DFT results

* IrCu5 (1 0 0) (space group C2/m), 12.5 Å thin film: DFT-PBE density of states N(E) averaged over approximately EF ± 0.2 eV 0.543 states/eV per atom
* NaMgAs (0 0 1) (space group P4/nmm), 14.2 Å thin film: LAK calculated Eg^dir 1.696 eV
* ordered Mg0.75Zn0.25I2 (space group P-3m1): rev-vdW-DF2 ΔHf -1.2 eV/atom
* Ge2SiN4 (0 1 0) (space group P2_1/m), 6.0 Å thin film: DFT-PBE calculated band gap 1.5 eV
* ordered Cd0.125Zn0.875S (space group P3m1), Li_Cd defect, 1/4 substitution: DFT (r2SCAN) energy of substitution -0.1 eV
* C40 niobium disilicide (0001), 8.8 Å thin film: PET-OMAD-S (machine-learned potential) surface energy per unit area 2.1 J m⁻²
* LaYO3 (lanthanum yttrium oxide) (space group P3m1), neutral La_i defect, 30-atom host supercell, chemical potentials taken from the elemental phases: SevenNet-0 (machine-learned potential) E_form 4.6 eV
* Ta2O5 (space group Pbam), Hf substituting for Ta, 1 in 8: DFT-PBEsol lattice parameter along the a axis 5.913 angstrom, lattice constant b 12.05 angstrom, cell parameter along the c axis 3.667 angstrom, average distance from the dopant site to its 5 nearest neighbors 2.003 angstrom, ΔV_atom/V_atom 7.231 %
* ordered Sn0.25Si1.25Ge0.5C (space group P3m1), B_C defect (site 4 of 4), 1/12 substitution: DFT (LDA) density of states N(E) averaged over approximately EF ± 0.4 eV 0.138 states/eV per atom
* MgB2Si2 (space group Pnnm): DFT (LDA) density of states N(E) averaged over approximately EF ± 0.4 eV 0.276 states/eV per atom
* V2CSi (11-20) (space group R-3m), 5.7 Å thin film: DFT-PBEsol density of states N(E) averaged over approximately EF ± 0.2 eV 0.836 states/eV per atom
* ordered K2Se0.5Te0.5 (space group R-3m): DFT-PBEsol (remark: doubtful) hole effective mass mh* harmonically averaged over directions 4.419 m_e
* ordered AsSbSe0.5STe1.5 (space group P-1): HSE06@PBE calculated band gap 0.6 eV
* LiCo2 (space group P6_3/mmc), Ni_Co defect (site 1 of 2), Ni doping level: 4.17%: DFT-PBEsol lattice parameter along the a axis 4.658 angstrom, cell parameter along the c axis 7.582 angstrom, average distance from the dopant site to its 6 nearest neighbors 2.359 angstrom, ΔV_atom/V_atom -0.018 %
* Mg3Zn3S5Se (space group P3m1), P substituting for S (site 4 of 5), 20% P: DFT-PBE (remark: doubtful) total magnetic moment per cell 0.159 μ_B, maximum local spin moment 0.061 μ_B
* ordered BiSbSe1.5Te1.5, two-dimensional crystal: DFT-PBE EA 4.7 eV
* AuCuSb (0 1 0) (space group Pmm2), 14.7 Å thin film: DFT (LDA) work function 4.8 eV
* Pt2Ni3Cu (space group P2/m): DFT-PBEsol density of states N(E) averaged over approximately EF ± 0.2 eV 1.623 states/eV per atom
* PdNiSi (0 1 0) (space group Amm2), 16.9 Å thin film: DFT (r2SCAN) calculated band gap 0.0 eV
* L12 Ag3Au (space group Pm-3m): DFT-PBE lattice parameter along the a axis 4.144 angstrom, theoretical density 12.15 g/cm^3, avg. NN distance rNN 2.930 angstrom, shortest nearest-neighbor distance 2.930 angstrom
* rock-salt magnesium telluride (0 0 1), 17.9 Å thin film: DFT (r2SCAN) surface energy per unit area 0.3 J m⁻²
* GaSb (gallium antimonide) (space group P4/mmm): PBEsol+D3(BJ) density of states N(E) averaged over approximately EF ± 0.2 eV 0.411 states/eV per atom
* MgMnZn2Cl8, two-dimensional crystal: PBE+U (remark: doubtful: it includes the strain energy of another functional's geometry) mixing enthalpy ΔH_mix with respect to MnZnCl4 and MgZnCl4 in the same 2D structure 0.277 meV/atom
* zinc-blende silicon carbide (1 1 0), film thickness: 7.7 Å, termination: H: DFT-PBE calculated Eg^dir 2.258 eV [experiment: bulk SiC (cubic, F-43m): smallest direct gap 6.0 eV (300 K)]